{"compound": "Y2Te3", "space_group": "No. 15", "method": "HSE06 hybrid DFT", "computed minimum direct energy gap [eV]": 1.34, "computed SOC-corrected band gap [eV]": 0.83, "computed smallest direct gap including spin–orbit coupling (SOC) [eV]": 1.30}
{"compound": "ScMn3Pt12", "space_group": "P4/mmm", "method": "r2SCAN meta-GGA", "plasma frequency ω_p [eV]": 4.68, "r.m.s. Fermi speed [×10⁵ m/s]": 4.11, "resistivity–mean free path product (ρλ) [×10⁻¹⁶ Ω m²]": 10.4, "min. plasma freq. [eV]": 4.28, "maximum plasma frequency [eV]": 4.87, "figure of merit ρλ along the optimal transport axis [×10⁻¹⁶ Ω m²]": 9.77}
{"compound": "LaIrIn2Bi", "space_group": "No. 123", "method": "r2SCAN+rVV10", "DOS(E_F) [per eV per atom]": 0.62}
{"compound": "Cs3WCl7", "space_group": "P4/mbm", "method": "r2SCAN+U+rVV10", "density-of-states mass of conduction electrons [m₀]": 5.4, "electron effective density of states (Nc) at 300 K [cm^-3]": 3.2e+20, "energy of the next same-spin conduction band above the lowest conduction band [eV]": 0.95, "m_h [m₀]": 8.8, "hole DOS effective mass [m₀]": 6.4, "effective density of states in the valence band at 300 K [cm^-3]": 4.1e+20}